| Formula | Space group | Case | Theory | Remark | Result |
|---|---|---|---|---|---|
| Cu2HgSnS4 | I-42m, no. 121 | - | r²SCAN | - | single-axis rms displacement u_rms (Cu, 0 K) 0.055 Å; single-axis rms displacement u_rms (Hg, 0 K) 0.044 Å; single-axis rms displacement u_rms (Sn, 0 K) 0.039 Å; single-axis rms displacement u_rms (S, 0 K) 0.052 Å |
| AgB3O5 | Pna21 | - | r²SCAN | - | maximum polar LO phonon wavenumber 1485 cm-1 |
| Nb2Ru3Si2 | R3m, no. 160 | conduction electrons | r²SCAN with spin–orbit coupling | The undoped crystal's own electrons and holes change the coefficient by 10 μV/K or more up to 10¹⁸ per cm³ at 300 K, up to 10¹⁹ at 600 K and up to 10²⁰ at 900 K, and the second set's often at heavier doping and lower temperature too. Those values hang on the gap, and on giving electrons and holes the same relaxation time. HSE06 gives these bands a gap of 0.65 eV | maximum PF/τ at 300 K 7.2 ×10¹⁰ W/(m K² s); maximum PF/τ at 600 K 19 ×10¹⁰ W/(m K² s); maximum PF/τ at 900 K 31 ×10¹⁰ W/(m K² s) |
| ZrTi2O6 | P1, no. 1 | - | r²SCAN | signs depend on the cell's orientation | ionic Pockels tensor component r63^ion 2.77 pm/V; ionic Pockels tensor component r41^ion 2.72 pm/V; ionic Pockels tensor component r11^ion -1.33 pm/V; ionic Pockels tensor component r21^ion -1.24 pm/V; ionic Pockels tensor component r31^ion -1.05 pm/V; ionic Pockels tensor component r33^ion -0.93 pm/V |